Within HSE06 ΔSCF on r²SCAN geometries, a Zn atom (neighbours O at 1.97, 1.97, 1.97 and 1.99 Å; nearest metal Ga at 2.95 Å; 2.4 Å from the defect) at interstitial H (charge +1; as a hydroxyl; nearest metals Ga at 2.3 Å, Zn at 2.4 Å, Zn at 2.6 Å, In at 2.8 Å and In at 2.8 Å) in InGaZnO₄ (amorphous) (remark: not checked against measurements; a learned potential made the glass; includes a lasting rearrangement of the glass; without the cell's charged background, about 0.2 eV higher per unit of positive charge) is found to have a Zn 2p chemical shift in binding energy, referenced to the average of all Zn sites in the defect-free film of -0.33 eV.
Within r²SCAN ΔSCF, a Zn atom (with a share of the trapped electrons; neighbours O at 1.99, 1.99 and 2.01 Å; nearest metal Zn at 2.64 Å; 1.71 Å from the defect) at an O vacancy (charge 0; the missing O was bonded to 4 Zn; nearest metals Zn at 1.7 Å, Zn at 1.8 Å, Zn at 2.0 Å, Zn at 2.1 Å and Zn at 2.8 Å) in amorphous In-Ga-Zn-O (In:Ga:Zn = 1:1:4) (remark: not checked against measurements; a learned potential made the glass) is found to have a Zn 2p chemical shift in binding energy, referenced to the average of all Zn sites in the defect-free film of -0.06 eV.
A Zn atom (neighbours O at 1.96, 1.98, 2.02 and 2.03 Å; nearest metal Zn at 2.67 Å; 3.21 Å from the defect) at interstitial H (charge +1; as a hydroxyl; nearest metals Zn at 2.5 Å, Zn at 2.5 Å, Zn at 2.6 Å, Zn at 2.6 Å and Zn at 2.6 Å) in a-InZnO (In:Zn = 1:3) was studied in r²SCAN ΔSCF (remark: not checked against measurements; a learned potential made the glass; includes a lasting rearrangement of the glass; without the cell's charged background, about 0.2 eV higher per unit of positive charge), where its Zn 2p chemical shift in binding energy, referenced to the average of all Zn sites in the defect-free film equals -0.13 eV.
Within LAK ΔSCF on r²SCAN geometries, a Zn atom (neighbours O at 2.02, 2.04, 2.04 and 2.13 Å; H at 1.67 Å; nearest metal Zn at 2.82 Å; 1.66 Å from the defect) at interstitial H (charge -1; as H on metal; nearest metals Zn at 1.7 Å, In at 1.9 Å, Zn at 2.3 Å, Zn at 2.9 Å and Ga at 3.1 Å) in amorphous In-Ga-Zn-O (In:Ga:Zn = 1:1:2) (remark: not checked against measurements; a learned potential made the glass; usually not the lowest form at this charge; includes a lasting rearrangement of the glass; without the cell's charged background, about 0.2 eV higher per unit of positive charge) is found to have a Zn 2p chemical shift in binding energy, referenced to the average of all Zn sites in the defect-free film of -0.13 eV.
Within r²SCAN ΔSCF, a Zn atom (neighbours O at 1.96, 1.99 and 2.02 Å; H at 1.70 Å; nearest metal Zn at 2.80 Å; 1.7 Å from the defect) at interstitial H (charge -1; as H on metal; nearest metals Zn at 1.7 Å, Zn at 1.8 Å, Zn at 2.6 Å, Zn at 3.3 Å and Zn at 3.3 Å) in a-GaZnO (Ga:Zn = 1:5) (remark: not checked against measurements; a learned potential made the glass; usually not the lowest form at this charge; without the cell's charged background, about 0.2 eV higher per unit of positive charge) is found to have a Zn 2p chemical shift in binding energy, referenced to the average of all Zn sites in the defect-free film of 0.13 eV.
A Zn atom (neighbours O at 1.93, 2.12 and 2.18 Å; H at 1.56 Å; nearest metal Ga at 3.01 Å; 1.56 Å from the defect) at interstitial H (charge -1; as H on metal; nearest metals Zn at 1.6 Å, Ga at 2.6 Å, Ga at 2.7 Å, Ga at 3.1 Å and Ga at 3.1 Å) in amorphous In-Ga-Zn-O (In:Ga:Zn = 2:3:1) was studied in LAK ΔSCF on r²SCAN geometries (remark: not checked against measurements; a learned potential made the glass; usually not the lowest form at this charge; without the cell's charged background, about 0.2 eV higher per unit of positive charge), where its Zn 2p chemical shift in binding energy, referenced to the average of all Zn sites in the defect-free film equals 0.20 eV.
Within LAK ΔSCF on r²SCAN geometries, a Zn atom (neighbours O at 1.88, 1.90, 1.93 and 2.30 Å; nearest metal In at 3.01 Å) in a-InZnO (In:Zn = 1:1) (quenched sample no. 2, free of defects) (remark: not checked against measurements; a learned potential made the glass) is found to have a Zn 2p chemical shift in binding energy, referenced to the average of all Zn sites in the defect-free film of 0.26 eV.
Within HSE06 ΔSCF on r²SCAN geometries, a Zn atom (neighbours O at 1.94, 2.05, 2.07, 2.09 and 2.13 Å; nearest metal Ga at 2.83 Å) in amorphous In-Ga-Zn-O (In:Ga:Zn = 1:2:1) (quenched sample no. 2, free of defects) (remark: not checked against measurements; a learned potential made the glass) is found to have a Zn 2p chemical shift in binding energy, referenced to the average of all Zn sites in the defect-free film of -0.14 eV.
A Zn atom (with a share of the trapped electrons; neighbours O at 2.07, 2.07 and 2.15 Å; nearest metal Ga at 2.39 Å; 3.21 Å from the defect) at an O vacancy holding one H (charge -1; as H on metal; the missing O was bonded to 2 Ga and 2 Zn; nearest metals Ga at 1.8 Å, Zn at 2.6 Å, Zn at 2.8 Å, Zn at 3.3 Å and Zn at 3.4 Å) in a-GaZnO (Ga:Zn = 1:2) was studied in HSE06 ΔSCF on r²SCAN geometries (remark: not checked against measurements; a learned potential made the glass; metals trap two of the electrons, and in HSE06 such forms are almost never as stable as charge +1; includes a lasting rearrangement of the glass; without the cell's charged background, about 0.2 eV higher per unit of positive charge), where its Zn 2p chemical shift in binding energy, referenced to the average of all Zn sites in the defect-free film equals -0.38 eV.
Within HSE06 ΔSCF on r²SCAN geometries, the metal atom (of those within 4 Å) whose 1s level changes most at interstitial H (charge +1) in amorphous In-Ga-Zn-O (In:Ga:Zn = 2:1:1) (remark: not checked against measurements; a learned potential made the glass; without the cell's charged background, about 0.2 eV higher per unit of positive charge; some sites aren't minima in HSE06; some sites include a lasting rearrangement of the glass) is found to have an average Zn 2p binding energy shift for 6 sites occupied by Zn, with respect to the Zn average in the defect-free film of 0.30 eV, a minimum Zn 2p core-level binding-energy shift over 6 Zn sites (relative to the Zn mean in the defect-free film) of 0.11 eV and a shift in Zn 2p core-electron binding energy (ΔCEBE) from the Zn average of the film without defects, maximum of 6 zinc sites of 0.72 eV.
A defect pair of the O vacancy and Li on the Zn site (V_O–Li_Zn) in zincite (zinc oxide) (charge +1, atom: Zn with 3 O at 1.89 to 1.90 Å, 2.4 Å from the defect) was studied in HSE06 ΔSCF on r²SCAN geometries (remark: such values missed their lab check, which had only other elements), where its Zn 2p BE shift vs. pristine crystal equals 1.48 eV.
Within HSE06 ΔSCF on r²SCAN geometries, a Zn atom (neighbours O at 1.94, 1.99 and 2.14 Å; H at 1.58 Å; nearest metal Zn at 2.77 Å; 1.58 Å from the defect) at an O vacancy holding one H (charge -1; as H on metal; the missing O was bonded to 2 In and 2 Zn; nearest metals Zn at 1.8 Å, In at 2.0 Å, Zn at 2.3 Å, In at 2.7 Å and In at 3.7 Å) in amorphous In-Ga-Zn oxide (In:Ga:Zn = 5:1:6) (remark: not checked against measurements; a learned potential made the glass; it may ionize in a larger cell; metals trap two of the electrons, and in HSE06 such forms are almost never as stable as charge +1; without the cell's charged background, about 0.2 eV higher per unit of positive charge) is found to have a Zn 2p chemical shift in binding energy, referenced to the average of all Zn sites in the defect-free film of 0.03 eV.
Within r²SCAN ΔSCF, a Zn atom (neighbours O at 1.88, 1.92, 2.07 and 2.17 Å; nearest metal In at 2.89 Å) in amorphous In-Ga-Zn-O (In:Ga:Zn = 2:1:2) (quenched sample no. 1, free of defects) (remark: not checked against measurements; a learned potential made the glass) is found to have a Zn 2p chemical shift in binding energy, referenced to the average of all Zn sites in the defect-free film of -0.05 eV.
A Zn atom (neighbours O at 1.85, 1.90 and 1.91 Å; nearest metal Zn at 2.97 Å; 2.32 Å from the defect) at an O vacancy (charge +2; the missing O was bonded to 1 In, 2 Ga and 1 Zn; nearest metals Zn at 2.3 Å, In at 2.6 Å, Ga at 2.8 Å, Ga at 2.9 Å and Ga at 3.1 Å) in amorphous In-Ga-Zn-O (In:Ga:Zn = 1:3:6) was studied in r²SCAN ΔSCF (remark: not checked against measurements; a learned potential made the glass; without the cell's charged background, about 0.2 eV higher per unit of positive charge), where its Zn 2p chemical shift in binding energy, referenced to the average of all Zn sites in the defect-free film equals 0.82 eV.
Within HSE06 ΔSCF on r²SCAN geometries, a Zn atom (neighbours O at 2.01, 2.02, 2.06 and 2.23 Å; H at 1.78 Å; nearest metal In at 2.97 Å; 1.78 Å from the defect) at interstitial H (charge -1; as H on metal; nearest metals Zn at 1.8 Å, In at 1.9 Å, Ga at 2.7 Å, In at 3.2 Å and Ga at 3.2 Å) in amorphous In-Ga-Zn-O (In:Ga:Zn = 1:3:2) (remark: not checked against measurements; a learned potential made the glass; usually not the lowest form at this charge; without the cell's charged background, about 0.2 eV higher per unit of positive charge) is found to have a Zn 2p chemical shift in binding energy, referenced to the average of all Zn sites in the defect-free film of -0.42 eV.
A Zn atom (neighbours O at 1.88 and 1.96 Å; H at 1.59 Å; nearest metal Zn at 2.66 Å; 1.59 Å from the defect) at an O vacancy holding two H (charge +2; as one H on metal and a hydroxyl; the missing O was bonded to 1 In and 2 Zn; nearest metals Zn at 1.9 Å, In at 2.2 Å, Zn at 2.4 Å, In at 3.1 Å and Zn at 3.6 Å) in amorphous In-Ga-Zn-O (In:Ga:Zn = 2:1:3) was studied in r²SCAN ΔSCF (remark: not checked against measurements; a learned potential made the glass; without the cell's charged background, about 0.2 eV higher per unit of positive charge), where its Zn 2p chemical shift in binding energy, referenced to the average of all Zn sites in the defect-free film equals 1.22 eV.
Within HSE06 ΔSCF on r²SCAN geometries, a Zn atom (neighbours O at 1.87, 1.96, 1.99 and 2.13 Å; nearest metal Zn at 3.12 Å) in amorphous In-Ga-Zn oxide (In:Ga:Zn = 4:2:3) (defect-free, quenched sample 6) (remark: not checked against measurements; a learned potential made the glass) is found to have a Zn 2p chemical shift in binding energy, referenced to the average of all Zn sites in the defect-free film of 0.26 eV.
A Zn atom (neighbours O at 1.92, 1.96, 2.00 and 2.16 Å; nearest metal Ga at 2.84 Å) in amorphous Ga-Zn oxide (Ga:Zn = 1:1) (defect-free, quenched sample 1) was studied in LAK ΔSCF on r²SCAN geometries (remark: not checked against measurements; a learned potential made the glass), where its Zn 2p chemical shift in binding energy, referenced to the average of all Zn sites in the defect-free film equals 0.34 eV.
A Zn atom (neighbours O at 1.92, 1.98 and 2.08 Å; H at 1.75 Å; nearest metal Zn at 2.95 Å; 1.75 Å from the defect) at an O vacancy holding one H (charge -1; as H on metal; the missing O was bonded to 2 Ga and 2 Zn; nearest metals Ga at 1.1 Å, Ga at 1.7 Å, Zn at 2.5 Å, Ga at 3.2 Å and Zn at 3.4 Å) in amorphous Ga-Zn oxide (Ga:Zn = 2:1) was studied in LAK ΔSCF on r²SCAN geometries (remark: not checked against measurements; a learned potential made the glass; metals trap two of the electrons, and in HSE06 such forms are almost never as stable as charge +1; includes a lasting rearrangement of the glass; without the cell's charged background, about 0.2 eV higher per unit of positive charge), where its Zn 2p chemical shift in binding energy, referenced to the average of all Zn sites in the defect-free film equals 0.01 eV.
Within r²SCAN ΔSCF, a Zn atom (neighbours O at 1.87, 1.97 and 1.99 Å; H at 1.91 Å; nearest metal In at 3.02 Å; 1.91 Å from the defect) at an O vacancy holding one H (charge +1; as H on metal; the missing O was bonded to 3 In and 1 Zn; nearest metals Zn at 2.0 Å, In at 2.2 Å, In at 2.5 Å, In at 2.5 Å and In at 3.6 Å) in amorphous In-Ga-Zn oxide (In:Ga:Zn = 3:1:2) (remark: not checked against measurements; a learned potential made the glass; without the cell's charged background, about 0.2 eV higher per unit of positive charge) is found to have a Zn 2p chemical shift in binding energy, referenced to the average of all Zn sites in the defect-free film of 0.49 eV.
Within HSE06 ΔSCF on r²SCAN geometries, a Zn atom (with a share of the trapped electrons; neighbours O at 1.88 and 1.94 Å; nearest metal In at 2.60 Å; 4.47 Å from the defect) at interstitial H (charge -1; as a hydroxyl; nearest metals Zn at 2.5 Å, In at 2.8 Å, In at 2.8 Å, Ga at 3.0 Å and Ga at 3.1 Å) in amorphous In-Ga-Zn-O (In:Ga:Zn = 4:1:1) (remark: not checked against measurements; a learned potential made the glass; it may ionize in a larger cell; metals trap two of the electrons, and in HSE06 such forms are almost never as stable as charge +1; without the cell's charged background, about 0.2 eV higher per unit of positive charge) is found to have a Zn 2p chemical shift in binding energy, referenced to the average of all Zn sites in the defect-free film of -0.11 eV.
A Zn atom (neighbours O at 2.05, 2.11, 2.12, 2.17 and 2.23 Å; H at 1.82 Å; nearest metal In at 2.89 Å; 1.82 Å from the defect) at interstitial H (charge -1; as H on metal; nearest metals Zn at 1.8 Å, In at 2.0 Å, In at 2.1 Å, Zn at 3.2 Å and In at 3.3 Å) in amorphous In-Ga-Zn-O (In:Ga:Zn = 10:1:1) was studied in r²SCAN ΔSCF (remark: not checked against measurements; a learned potential made the glass; usually not the lowest form at this charge; without the cell's charged background, about 0.2 eV higher per unit of positive charge), where its Zn 2p chemical shift in binding energy, referenced to the average of all Zn sites in the defect-free film equals 0.02 eV.
A Zn atom (neighbours O at 1.92, 1.94, 2.04 and 2.13 Å; nearest metal Ga at 3.02 Å) in amorphous In-Ga-Zn-O (In:Ga:Zn = 3:2:1) (quenched sample no. 2, free of defects) was studied in HSE06 ΔSCF on r²SCAN geometries (remark: not checked against measurements; a learned potential made the glass), where its Zn 2p chemical shift in binding energy, referenced to the average of all Zn sites in the defect-free film equals 0.25 eV.